Simulation summary

A substitutional Br impurity at the S site (Br(S)) (site 6 of 10) in ZrTi2Sn2S10 (zirconium titanium tin sulfide) [P3m1, trigonal] (1 of 30 replaced) was studied in HSE06+D3(BJ) (remark: doubtful), where its computed widest gap in the density of states around EF equals 0.966 eV, its total magnetic moment per cell equals 0.500 μ_B and its largest on-site spin moment equals 0.055 μ_B.